Simulation summary

PBE+D3 gives rocksalt CaTe [No. 225] an elastic constant C33 of 99.3 GPa, an elastic constant C44 of 18.7 GPa and an elastic constant C66 of 18.7 GPa.